Calculated properties

According to r²SCAN+D3(BJ), the point defect V_Te^0 (next to 2 Bi) in BiSb3Te6 [Cm, monoclinic] (30-atom simulation cell, with respect to the elemental phases) has an E_f of 1.31 eV. At the WC level, NbMoTaVO8 [Cmm2, orthorhombic] shows a calculated E_g of 0.00 eV. At the DFT-PBE level, a (001) film of ZnMg2 (t_film ≈ 10 Å, surface ∥ parent {0001}_hex) shows a unit cell dimension a of 5.186 Å, a lattice constant b of 5.186 Å, an average nearest-neighbor distance of 2.928 Å and a geometric thickness (center to center of the outermost atoms) of 7.705 Å. At the LDA+U level, the point defect Sb_Ge (site 1 of 2) in TiHfGe2O8 [I-4m2, tetragonal] (substitution level 1/4) shows a calculated widest DOS gap near the Fermi level E_F of 0.885 eV and a calculated occupied-unoccupied gap of 0.000 eV. According to DFT-PBEsol, Zr2CuSe4 [Fd-3m] has an enthalpy of formation of -1.12 eV atom⁻¹. According to WC, a (010)-oriented SnAuIn3 surface [Cm, monoclinic] (7.0 Å slab) has a D(E) averaged from about 0.2 eV below to about 0.2 eV above E_F of 0.398 states/eV per atom. At the PET-OMAD-S+D3(BJ) (machine-learned potential) level, Ga9In2AlSe12 [P31m, trigonal] shows a bulk modulus of 37 GPa. At the rSCAN level, Ni2CoGe6 [Immm, orthorhombic] (remark: doubtful: it includes the strain energy of another functional's geometry) shows an enthalpy of formation of -0.08 eV atom⁻¹.